Simulation summary

Task: estimate the PBEsol result for SiSO [I212121] (remark: doubtful: the cell and its end members may not have kept one structure).
Answer: energy of mixing ΔE_mix (reference states: SiS2 and SiO2, both in space group I-42d) 98.98 meV atom⁻¹